crystal & case & functional & remark & initial-state O 1s binding-energy shift (relative to its element's mean in the defect-free film) [eV] & initial-state O 1s binding-energy shift (relative to the same atom without the defect) [eV] \\
\hline
a-InGaZnO$_{4}$ obtained at a quenching rate of 270 K ps⁻¹ & O atom (bonded to 4 Zn; to 1 In and 3 Zn without the defect; 2.07 Å from the defect) at an O vacancy (charge +2; the missing O was bonded to 1 In and 2 Zn; nearest metals Zn at 1.9 Å, Zn at 2.3 Å, In at 2.4 Å, Zn at 3.3 Å and In at 3.3 Å) & DFT-r2SCAN & not checked against measurements; a learned potential made the glass; without the cell's charged background, about 0.2 eV higher per unit of positive charge; with the core hole its sign may differ & 0.13 & 0.39 \\